Relaxed structures from a DFT study of interstitial Ni at the threading screw (c-type) dislocation in AlN (P63mc)

They can include metastable forms and reference structures, such as a clean host or a free molecule. Learned potentials proposed many of the starting structures, and made any amorphous part.

The defect in the perfect supercell (Al336N336Ni, charge -1, net moment 1 μB), relaxed in r2SCAN:
673
Lattice="17.088 -18.8346 0 20.1949 18.8346 0 0 0 9.9566" pbc="T T T"
Al 18.673 -14.209 0.006
Al 1.484 -0.932 0.015
Al 35.759 -0.95 0.004
Al 3.187 1.793 0.006
Al 16.973 -17.642 0.212
N 15.521 -14.341 1.868
N 18.654 -14.314 1.894
N 21.765 -14.336 1.874
N 10.866 -11.656 1.881
N 13.968 -11.646 1.878
N 17.086 -11.644 1.867
N 20.211 -11.635 1.879
N 23.314 -11.648 1.882
N 9.315 -8.968 1.884
N 12.42 -8.961 1.882
N 15.529 -8.959 1.879
N 18.643 -8.958 1.88
N 21.757 -8.954 1.883
N 24.861 -8.962 1.885
N 7.764 -6.281 1.886
N 10.869 -6.275 1.885
N 13.977 -6.273 1.883
N 17.086 -6.272 1.883
N 20.196 -6.271 1.884
N 23.305 -6.27 1.885
N 26.41 -6.276 1.887
N 29.514 -6.283 1.888
N 6.213 -3.594 1.887
N 9.318 -3.587 1.886
N 12.424 -3.586 1.885
N 15.532 -3.585 1.885
N 18.64 -3.584 1.885
N 21.748 -3.584 1.886
N 24.855 -3.585 1.887
N 27.959 -3.589 1.888
N 31.062 -3.596 1.889
N 1.572 -0.941 1.931
N 4.666 -0.905 1.882
N 7.769 -0.897 1.885
N 10.874 -0.897 1.886
N 13.98 -0.897 1.886
N 17.086 -0.897 1.886
N 20.193 -0.897 1.887
N 23.299 -0.897 1.887
N 26.405 -0.897 1.887
N 29.507 -0.899 1.887
N 32.606 -0.908 1.888
N 35.688 -0.943 1.927
N 3.122 1.788 1.897
N 6.227 1.798 1.883
N 9.327 1.795 1.885
N 12.43 1.793 1.886
N 15.534 1.792 1.887
N 18.64 1.791 1.887
N 21.746 1.791 1.887
N 24.851 1.792 1.887
N 27.954 1.793 1.886
N 31.053 1.794 1.885
N 34.156 1.784 1.881
N 7.777 4.49 1.883
N 10.879 4.485 1.885
N 13.982 4.481 1.887
N 17.087 4.479 1.887
N 20.193 4.479 1.888
N 23.299 4.48 1.887
N 26.404 4.482 1.886
N 29.508 4.485 1.883
N 32.611 4.488 1.875
N 9.327 7.179 1.885
N 12.429 7.172 1.887
N 15.534 7.168 1.888
N 18.64 7.166 1.888
N 21.746 7.167 1.887
N 24.852 7.169 1.887
N 27.957 7.174 1.885
N 10.876 9.866 1.886
N 13.979 9.857 1.887
N 17.085 9.852 1.888
N 20.193 9.852 1.887
N 23.3 9.854 1.887
N 26.406 9.86 1.886
N 15.528 12.54 1.888
N 18.637 12.535 1.887
N 21.747 12.537 1.887
N 24.855 12.544 1.886
N 17.074 15.218 1.888
N 20.189 15.222 1.882
N 23.306 15.222 1.886
N 17.047 -17.081 2.009
Al 17.085 -15.248 2.429
Al 13.977 -15.252 2.455
Al 20.201 -15.239 2.452
Al 12.424 -12.555 2.467
Al 15.532 -12.548 2.453
Al 18.645 -12.525 2.469
Al 21.755 -12.547 2.468
Al 10.871 -9.864 2.472
Al 13.976 -9.859 2.47
Al 17.085 -9.859 2.465
Al 20.2 -9.85 2.472
Al 23.306 -9.858 2.473
Al 26.41 -9.864 2.475
Al 9.317 -7.175 2.474
Al 12.423 -7.171 2.473
Al 15.531 -7.171 2.471
Al 18.64 -7.169 2.471
Al 21.751 -7.166 2.474
Al 24.857 -7.171 2.475
Al 27.961 -7.176 2.477
Al 4.66 -4.496 2.477
Al 7.764 -4.486 2.476
Al 10.87 -4.483 2.475
Al 13.977 -4.482 2.474
Al 17.085 -4.482 2.474
Al 20.194 -4.481 2.475
Al 23.302 -4.48 2.476
Al 26.408 -4.483 2.477
Al 29.512 -4.488 2.478
Al 3.122 -1.818 2.481
Al 6.213 -1.796 2.474
Al 9.318 -1.794 2.475
Al 12.425 -1.793 2.475
Al 15.532 -1.794 2.475
Al 18.639 -1.793 2.476
Al 21.747 -1.793 2.476
Al 24.854 -1.793 2.477
Al 27.959 -1.795 2.477
Al 31.061 -1.799 2.477
Al 34.147 -1.825 2.488
Al 1.563 0.868 2.493
Al 4.674 0.888 2.474
Al 7.771 0.897 2.475
Al 10.875 0.896 2.475
Al 13.98 0.896 2.476
Al 17.086 0.895 2.477
Al 20.193 0.896 2.477
Al 23.3 0.896 2.477
Al 26.405 0.896 2.477
Al 29.508 0.895 2.476
Al 32.608 0.889 2.471
Al 35.676 0.853 2.529
Al 6.219 3.591 2.47
Al 9.323 3.588 2.474
Al 12.428 3.586 2.476
Al 15.533 3.584 2.477
Al 18.64 3.584 2.477
Al 21.747 3.585 2.477
Al 24.854 3.585 2.476
Al 27.96 3.586 2.475
Al 31.066 3.587 2.47
Al 7.771 6.282 2.473
Al 10.875 6.277 2.475
Al 13.98 6.274 2.477
Al 17.086 6.273 2.477
Al 20.194 6.273 2.477
Al 23.301 6.274 2.477
Al 26.407 6.275 2.475
Al 29.513 6.278 2.473
Al 12.426 8.965 2.477
Al 15.532 8.962 2.477
Al 18.639 8.961 2.477
Al 21.747 8.961 2.477
Al 24.854 8.963 2.476
Al 27.96 8.967 2.475
Al 17.084 11.648 2.478
Al 20.193 11.648 2.476
Al 13.977 11.651 2.478
Al 23.301 11.651 2.476
Al 26.408 11.654 2.476
Al 15.526 14.334 2.479
Al 18.634 14.335 2.473
Al 21.747 14.338 2.472
Al 20.184 17.026 2.478
N 17.086 -15.23 4.342
N 20.207 -15.239 4.344
N 13.967 -15.249 4.351
N 12.422 -12.553 4.367
N 15.53 -12.539 4.35
N 18.645 -12.525 4.356
N 21.754 -12.546 4.366
N 10.87 -9.863 4.371
N 13.976 -9.855 4.368
N 17.086 -9.853 4.366
N 23.305 -9.857 4.372
N 26.41 -9.864 4.374
N 20.199 -9.848 4.369
N 9.318 -7.175 4.374
N 12.424 -7.17 4.372
N 15.531 -7.167 4.371
N 18.641 -7.166 4.371
N 21.75 -7.164 4.373
N 24.856 -7.171 4.375
N 27.96 -7.177 4.376
N 4.662 -4.495 4.377
N 7.766 -4.487 4.375
N 10.872 -4.482 4.374
N 13.978 -4.48 4.374
N 17.086 -4.479 4.373
N 20.194 -4.479 4.374
N 23.301 -4.479 4.375
N 26.406 -4.484 4.376
N 29.51 -4.489 4.377
N 3.121 -1.812 4.379
N 6.217 -1.798 4.376
N 9.321 -1.794 4.375
N 12.426 -1.793 4.375
N 15.533 -1.792 4.375
N 18.64 -1.792 4.375
N 21.746 -1.792 4.376
N 24.852 -1.793 4.376
N 27.956 -1.796 4.377
N 31.058 -1.801 4.378
N 34.152 -1.817 4.386
N 1.566 0.886 4.38
N 4.678 0.887 4.366
N 7.774 0.896 4.373
N 10.877 0.896 4.375
N 13.981 0.896 4.376
N 17.087 0.896 4.376
N 20.193 0.896 4.376
N 23.299 0.896 4.376
N 26.403 0.896 4.376
N 29.505 0.893 4.375
N 32.604 0.888 4.371
N 35.691 0.875 4.399
N 6.221 3.59 4.368
N 9.325 3.588 4.373
N 12.429 3.586 4.375
N 15.534 3.584 4.376
N 18.64 3.584 4.377
N 21.746 3.584 4.377
N 24.852 3.585 4.376
N 27.957 3.586 4.374
N 31.061 3.587 4.37
N 7.771 6.282 4.372
N 10.875 6.277 4.375
N 13.98 6.274 4.376
N 17.086 6.272 4.377
N 20.193 6.272 4.377
N 23.3 6.273 4.376
N 26.406 6.275 4.375
N 29.511 6.278 4.372
N 12.426 8.965 4.376
N 15.531 8.961 4.377
N 18.639 8.96 4.377
N 21.747 8.96 4.376
N 24.854 8.963 4.376
N 27.96 8.966 4.374
N 17.082 11.646 4.377
N 20.192 11.647 4.375
N 23.302 11.649 4.375
N 13.975 11.651 4.377
N 26.408 11.654 4.375
N 15.524 14.335 4.378
N 18.631 14.332 4.371
N 21.75 14.335 4.371
N 20.184 17.02 4.375
Al 17.076 -17.039 4.915
Al 15.525 -14.343 4.923
Al 18.648 -14.335 4.916
Al 1.552 -0.916 4.946
Al 3.121 1.8 4.936
Al 21.75 -14.345 4.953
Al 10.872 -11.659 4.96
Al 13.979 -11.655 4.953
Al 17.084 -11.653 4.955
Al 23.304 -11.654 4.96
Al 20.198 -11.648 4.956
Al 9.318 -8.969 4.963
Al 12.424 -8.966 4.96
Al 15.531 -8.964 4.958
Al 18.64 -8.963 4.958
Al 21.752 -8.96 4.961
Al 24.857 -8.965 4.963
Al 7.764 -6.279 4.965
Al 10.87 -6.276 4.963
Al 13.977 -6.276 4.962
Al 17.085 -6.275 4.961
Al 20.194 -6.274 4.962
Al 23.303 -6.273 4.964
Al 26.409 -6.277 4.965
Al 29.514 -6.281 4.966
Al 6.21 -3.59 4.965
Al 9.316 -3.587 4.964
Al 12.424 -3.587 4.964
Al 15.531 -3.587 4.963
Al 18.639 -3.586 4.964
Al 21.747 -3.586 4.965
Al 24.855 -3.586 4.965
Al 27.961 -3.588 4.966
Al 31.066 -3.592 4.968
Al 4.658 -0.901 4.971
Al 7.764 -0.897 4.965
Al 10.871 -0.897 4.965
Al 13.978 -0.897 4.965
Al 17.086 -0.897 4.965
Al 20.193 -0.897 4.965
Al 23.3 -0.897 4.966
Al 26.407 -0.897 4.966
Al 29.512 -0.899 4.967
Al 32.615 -0.903 4.973
Al 35.716 -0.919 4.969
Al 6.217 1.795 4.961
Al 9.321 1.794 4.963
Al 12.427 1.792 4.965
Al 15.533 1.792 4.966
Al 18.64 1.792 4.966
Al 21.747 1.792 4.966
Al 24.853 1.792 4.966
Al 27.958 1.793 4.965
Al 31.062 1.792 4.962
Al 34.155 1.796 4.964
Al 7.768 4.486 4.961
Al 10.874 4.484 4.964
Al 13.98 4.481 4.966
Al 17.087 4.48 4.966
Al 20.193 4.481 4.966
Al 23.3 4.481 4.966
Al 26.407 4.482 4.965
Al 29.514 4.484 4.962
Al 32.62 4.484 4.956
Al 9.322 7.176 4.963
Al 12.427 7.172 4.965
Al 15.533 7.17 4.966
Al 18.64 7.169 4.966
Al 21.747 7.17 4.966
Al 24.854 7.171 4.965
Al 27.961 7.173 4.963
Al 10.874 9.865 4.965
Al 13.979 9.86 4.966
Al 17.085 9.857 4.966
Al 20.193 9.858 4.966
Al 23.301 9.859 4.965
Al 26.407 9.862 4.965
Al 15.531 12.547 4.967
Al 18.638 12.545 4.965
Al 21.747 12.548 4.964
Al 24.853 12.55 4.966
Al 17.081 15.232 4.972
Al 20.19 15.229 4.955
Al 23.3 15.238 4.97
N 17.061 -17.037 6.8
N 15.497 -14.325 6.807
N 18.667 -14.309 6.791
N 21.761 -14.337 6.848
N 1.544 -0.92 6.831
N 3.141 1.804 6.814
N 20.19 15.209 6.844
N 10.866 -11.654 6.859
N 13.97 -11.645 6.85
N 17.084 -11.647 6.855
N 20.208 -11.637 6.852
N 23.312 -11.648 6.858
N 9.315 -8.967 6.862
N 12.42 -8.961 6.859
N 15.53 -8.959 6.857
N 18.642 -8.958 6.858
N 21.757 -8.955 6.859
N 24.861 -8.962 6.862
N 7.763 -6.279 6.864
N 10.869 -6.275 6.862
N 13.977 -6.273 6.861
N 17.086 -6.272 6.861
N 20.195 -6.271 6.862
N 23.305 -6.271 6.863
N 26.41 -6.276 6.865
N 29.514 -6.281 6.866
N 6.211 -3.591 6.865
N 9.317 -3.587 6.864
N 12.424 -3.586 6.863
N 15.532 -3.585 6.863
N 18.64 -3.584 6.863
N 21.748 -3.584 6.864
N 24.855 -3.585 6.865
N 27.961 -3.588 6.866
N 31.065 -3.593 6.867
N 4.655 -0.9 6.872
N 7.765 -0.898 6.864
N 10.872 -0.897 6.864
N 13.979 -0.897 6.864
N 17.086 -0.897 6.865
N 20.193 -0.897 6.865
N 23.3 -0.897 6.865
N 26.406 -0.897 6.865
N 29.511 -0.9 6.866
N 32.617 -0.902 6.872
N 35.722 -0.916 6.856
N 6.226 1.797 6.859
N 9.326 1.795 6.862
N 12.429 1.793 6.864
N 15.534 1.792 6.865
N 18.64 1.791 6.865
N 21.746 1.791 6.865
N 24.851 1.792 6.865
N 27.955 1.793 6.864
N 31.056 1.793 6.861
N 34.148 1.803 6.85
N 7.776 4.49 6.86
N 10.878 4.485 6.863
N 13.982 4.481 6.865
N 17.087 4.479 6.866
N 20.193 4.479 6.866
N 23.299 4.48 6.865
N 26.404 4.482 6.864
N 29.507 4.485 6.861
N 32.608 4.491 6.855
N 9.326 7.178 6.862
N 12.429 7.172 6.865
N 15.534 7.168 6.865
N 18.64 7.166 6.866
N 21.746 7.167 6.865
N 24.852 7.17 6.864
N 27.957 7.174 6.863
N 10.876 9.866 6.864
N 13.98 9.859 6.866
N 17.085 9.853 6.865
N 20.193 9.852 6.865
N 23.3 9.855 6.864
N 26.406 9.862 6.864
N 15.53 12.545 6.866
N 18.636 12.536 6.863
N 21.747 12.538 6.862
N 24.853 12.549 6.865
N 17.083 15.231 6.869
N 23.298 15.236 6.868
Al 13.978 -15.241 7.439
Al 17.079 -15.189 7.381
Al 20.186 -15.239 7.427
Al 12.425 -12.552 7.444
Al 15.527 -12.551 7.446
Al 18.648 -12.543 7.44
Al 21.752 -12.548 7.443
Al 10.87 -9.863 7.45
Al 13.976 -9.859 7.446
Al 17.086 -9.858 7.446
Al 20.2 -9.852 7.447
Al 23.305 -9.858 7.449
Al 15.531 -7.17 7.45
Al 1.568 0.897 7.379
Al 4.661 0.902 7.449
Al 35.717 0.9 7.427
Al 6.214 3.592 7.445
Al 31.065 3.587 7.449
Al 7.77 6.282 7.449
Al 20.19 17.012 7.428
Al 26.41 -9.864 7.453
Al 9.317 -7.174 7.452
Al 12.423 -7.171 7.451
Al 18.64 -7.169 7.45
Al 21.751 -7.166 7.451
Al 24.857 -7.171 7.453
Al 27.962 -7.175 7.455
Al 4.655 -4.488 7.456
Al 7.762 -4.484 7.454
Al 10.869 -4.482 7.453
Al 13.977 -4.482 7.452
Al 17.085 -4.482 7.452
Al 20.194 -4.481 7.453
Al 23.302 -4.48 7.454
Al 26.409 -4.483 7.455
Al 29.515 -4.486 7.456
Al 3.087 -1.793 7.468
Al 6.206 -1.794 7.457
Al 9.315 -1.793 7.454
Al 12.424 -1.793 7.454
Al 15.532 -1.793 7.454
Al 18.639 -1.793 7.454
Al 21.747 -1.793 7.454
Al 24.855 -1.793 7.455
Al 27.961 -1.794 7.456
Al 31.069 -1.797 7.459
Al 34.179 -1.802 7.467
Al 7.769 0.898 7.452
Al 10.874 0.896 7.453
Al 13.98 0.896 7.454
Al 17.086 0.895 7.455
Al 20.193 0.896 7.455
Al 23.3 0.896 7.455
Al 26.406 0.896 7.455
Al 29.511 0.896 7.454
Al 32.615 0.897 7.457
Al 9.322 3.588 7.451
Al 12.427 3.586 7.454
Al 15.533 3.584 7.455
Al 18.64 3.584 7.455
Al 21.747 3.585 7.455
Al 24.854 3.585 7.454
Al 27.96 3.586 7.453
Al 10.875 6.277 7.453
Al 13.98 6.274 7.455
Al 17.087 6.273 7.455
Al 20.194 6.273 7.455
Al 23.301 6.274 7.455
Al 26.407 6.276 7.453
Al 29.513 6.278 7.45
Al 12.427 8.966 7.455
Al 15.532 8.962 7.455
Al 18.639 8.961 7.455
Al 21.747 8.962 7.455
Al 24.854 8.964 7.454
Al 27.96 8.967 7.452
Al 17.084 11.648 7.455
Al 20.193 11.649 7.453
Al 13.978 11.654 7.456
Al 23.301 11.651 7.454
Al 26.406 11.657 7.454
Al 15.531 14.342 7.457
Al 18.638 14.334 7.453
Al 21.745 14.337 7.452
Ni 18.224 -16.297 9.158
N 17.088 -14.855 9.227
N 13.966 -15.235 9.342
N 20.25 -15.193 9.333
N 12.413 -12.545 9.345
N 15.497 -12.492 9.342
N 21.773 -12.525 9.344
N 18.688 -12.447 9.338
N 10.867 -9.86 9.35
N 13.966 -9.839 9.345
N 17.085 -9.836 9.344
N 20.213 -9.821 9.345
N 23.312 -9.849 9.35
N 15.53 -7.162 9.349
N 18.641 -7.159 9.349
N 1.752 0.772 9.268
N 35.571 0.823 9.297
N 6.239 3.597 9.347
N 31.056 3.589 9.349
N 7.779 6.286 9.35
N 20.183 16.927 9.302
N 26.413 -9.862 9.352
N 9.317 -7.174 9.352
N 12.42 -7.164 9.35
N 21.755 -7.155 9.35
N 24.858 -7.167 9.353
N 27.961 -7.176 9.354
N 4.663 -4.499 9.354
N 7.766 -4.487 9.354
N 10.87 -4.481 9.353
N 13.978 -4.478 9.352
N 17.086 -4.477 9.352
N 20.194 -4.476 9.352
N 23.303 -4.476 9.353
N 26.407 -4.482 9.354
N 29.51 -4.489 9.355
N 3.093 -1.822 9.366
N 6.212 -1.8 9.354
N 9.32 -1.794 9.353
N 12.426 -1.792 9.353
N 15.533 -1.792 9.353
N 18.64 -1.791 9.354
N 21.746 -1.791 9.354
N 24.853 -1.792 9.354
N 27.957 -1.796 9.355
N 31.062 -1.802 9.357
N 34.166 -1.831 9.364
N 4.717 0.897 9.351
N 7.789 0.896 9.351
N 10.882 0.896 9.353
N 13.983 0.896 9.354
N 17.087 0.896 9.354
N 20.193 0.896 9.354
N 23.298 0.896 9.354
N 26.401 0.896 9.354
N 29.498 0.894 9.353
N 32.581 0.892 9.354
N 9.332 3.589 9.351
N 12.431 3.586 9.353
N 15.535 3.584 9.354
N 18.64 3.584 9.355
N 21.746 3.584 9.355
N 24.852 3.585 9.354
N 27.955 3.586 9.353
N 10.878 6.278 9.353
N 13.981 6.273 9.354
N 17.086 6.271 9.355
N 20.193 6.271 9.355
N 23.3 6.272 9.354
N 26.405 6.275 9.353
N 29.508 6.279 9.35
N 12.426 8.965 9.354
N 15.53 8.958 9.355
N 18.638 8.957 9.355
N 21.747 8.957 9.354
N 24.855 8.96 9.354
N 27.959 8.967 9.352
N 13.974 11.649 9.355
N 17.079 11.639 9.354
N 20.192 11.639 9.353
N 23.305 11.642 9.353
N 26.409 11.653 9.353
N 15.521 14.33 9.355
N 18.625 14.309 9.353
N 21.753 14.311 9.352
Al 15.518 -14.302 9.92
Al 21.781 -14.321 9.93
Al 10.866 -11.656 9.938
Al 13.96 -11.632 9.935
Al 17.083 -11.64 9.919
Al 20.23 -11.607 9.936
Al 23.318 -11.643 9.938
Al 9.316 -8.967 9.941
Al 12.418 -8.957 9.939
Al 15.528 -8.958 9.935
Al 18.643 -8.956 9.935
Al 24.862 -8.96 9.942
Al 21.761 -8.946 9.94
Al 7.763 -6.279 9.942
Al 10.868 -6.274 9.941
Al 13.976 -6.273 9.94
Al 17.085 -6.272 9.939
Al 20.195 -6.271 9.94
Al 23.306 -6.268 9.942
Al 26.411 -6.275 9.943
Al 29.515 -6.281 9.944
Al 6.208 -3.59 9.943
Al 9.315 -3.586 9.942
Al 12.423 -3.586 9.942
Al 15.531 -3.585 9.942
Al 18.639 -3.585 9.942
Al 21.748 -3.584 9.943
Al 24.856 -3.584 9.944
Al 27.962 -3.588 9.944
Al 31.067 -3.593 9.945
Al 4.641 -0.903 9.935
Al 7.761 -0.897 9.941
Al 10.871 -0.897 9.942
Al 13.978 -0.897 9.943
Al 17.086 -0.897 9.943
Al 20.193 -0.897 9.944
Al 23.301 -0.896 9.944
Al 26.408 -0.897 9.944
Al 29.515 -0.899 9.943
Al 32.628 -0.904 9.942
Al 6.242 1.801 9.939
Al 9.33 1.795 9.942
Al 12.429 1.793 9.943
Al 15.534 1.792 9.944
Al 18.64 1.791 9.944
Al 21.746 1.792 9.944
Al 24.852 1.792 9.944
Al 27.955 1.793 9.943
Al 31.051 1.794 9.941
Al 34.14 1.797 9.93
Al 7.78 4.491 9.939
Al 10.879 4.485 9.942
Al 13.981 4.481 9.944
Al 17.087 4.48 9.944
Al 20.193 4.48 9.945
Al 23.3 4.481 9.944
Al 26.406 4.482 9.943
Al 29.511 4.485 9.94
Al 32.615 4.491 9.931
Al 9.327 7.179 9.942
Al 12.429 7.173 9.944
Al 15.533 7.168 9.945
Al 18.64 7.167 9.945
Al 21.747 7.168 9.944
Al 24.854 7.17 9.944
Al 27.959 7.174 9.942
Al 10.876 9.866 9.943
Al 13.979 9.859 9.944
Al 17.084 9.853 9.945
Al 20.193 9.852 9.944
Al 23.302 9.855 9.944
Al 26.407 9.862 9.943
Al 15.53 12.544 9.945
Al 18.634 12.531 9.944
Al 21.749 12.533 9.944
Al 24.854 12.548 9.943
Al 17.081 15.224 9.944
Al 20.19 15.191 9.934
Al 23.297 15.232 9.942
